Ce3ONSe2 (C2/m) by r²SCAN → electron effective mass 2.10 m0
HoInTe2 (R-3m, #166) by r2SCAN+rVV10 → Ho 5d projected DOS at the Fermi level (states/eV per Ho atom) 0.056, In 5s projected DOS at the Fermi level (states/eV per In atom) 0.001, In 5p projected DOS at the Fermi level (states/eV per In atom) 0.001, Te 5s projected DOS at the Fermi level (states/eV per Te atom) 0.00, Te 5p projected DOS at the Fermi level (states/eV per Te atom) 0.003
Nb5Rh (Cmmm) by r²SCAN → lightness in the CIE L*a*b* color space 86, colour parameter a* 0.00, CIELAB yellow-blue coordinate b* 3, CIE 1976 a,b chroma 3
Sr2MgAu3Sn4 (P-4m2, #115) by r²SCAN → lightness in the CIE L*a*b* color space 75, colour parameter a* 1, CIELAB yellow-blue coordinate b* 0.00, CIE 1976 a,b chroma 1
Ba4SiAs4 (P42/nmc) by r2SCAN+rVV10 → minimum silicon–arsenic bond distance d_min 2.42 angstrom, minimum barium–silicon bond distance d_min 3.31 angstrom
AgInSnSe3 (Cmcm, #63) by r2SCAN+rVV10 shifted to the HSE06 gap → calculated energy difference ΔE (absorption onset minus band gap) 0.52 eV, direct absorption edge (α = 10 μm⁻¹) 2.06 eV, direct contribution to the absorption coefficient at 589 nm 14 per μm, η_max of an ideal 0.5 μm thick solar cell (direct transitions only) 22.2 %
Cs2Rb5O2Cl3 (I4/mmm, #139) by r2SCAN+rVV10 → minimum cesium–oxygen bond distance d_min 2.66 angstrom, minimum rubidium–oxygen bond distance d_min 2.69 angstrom, minimum rubidium–chlorine bond distance d_min 3.45 angstrom
KSrScBr6 (P-31c, #163) by r2SCAN+SOC → spin splitting of the valence band 0.00 meV, VB spin-splitting coefficient α 0.00 eV Å, spin-orbit-induced spin splitting in the conduction band 0.00 meV, spin-splitting coefficient α for conduction electrons 0.00 eV Å
Cs3Rb3SrI8 (R-3m, #166) by r2SCAN+rVV10 → E above hull 30 meV atom⁻¹, atomization energy per atom 3.00 eV per atom, calculated density 3.55 g/cm³, SOC-corrected formation energy -1.756 eV per atom
Mn3Cl7F (Cm) by r2SCAN+U+rVV10 → average volume of manganese atoms by Bader partitioning 10.0 Å^3, average volume of chlorine atoms by Bader partitioning 27.6 Å^3, average volume of fluorine atoms by Bader partitioning 16.0 Å^3
Sr2NpMoO6 (P2_1/c, #14) by r2SCAN+U → effective density of states for holes at T = 300 K 7.4e+19 per cm³, energy offset ΔE to the next same-spin valence band 0.05 eV, energy distance to the opposite-spin VBM 2.46 eV
Hf2ON2 (P2_1/m, #11) by r²SCAN → band-gap shift per unit pressure -18.5 meV/GPa, calculated V(dE_g/dV) 3.19 eV, calculated hydrostatic deformation potential of the lowest direct gap (dE/d ln V) 3.81 eV, B 173 GPa